First-principles data

## trigonal MoHfCN [P-3m1], 4/4 superlattice
optB88-vdW results
remark: doubtful: it includes the strain energy of another functional's geometry
E_form: -0.71 eV/atom

## hexagonal VMgP2 [P6_3/mmc]
r2SCAN results
D(E) averaged from about 0.4 eV below to about 0.4 eV above EF: 0.236 states/eV per atom
electron spin polarization in an energy window around EF: -17.82 %
max. atomic spin moment ms: 0.912 Bohr magnetons

## trigonal In2NAs [P3m1]
LDA results
cell volume per atom: 21.1 Å3/atom

## MoSeTe, freestanding sheet, untwisted bilayer, Se facing a hollow of the other layer
HSE06 results
calculated band gap: 1.11 eV

## tetragonal Ti4CN [I-4m2]
PBEsol results
cell volume per atom: 12.7 Å3/atom

## orthorhombic GaWB [Cmcm]
PET-MAD-S 1.6 (machine-learned potential) results
cell volume per atom: 11.5 Å3/atom

## SnSiCS, freestanding sheet
MACE-MPA-0+D3(BJ) (machine-learned potential) results
E_form: 0.27 eV/atom

## hexagonal AuPt [P-6m2]
PBEsol results
D(E) averaged from about 0.4 eV below to about 0.4 eV above EF: 0.619 states/eV per atom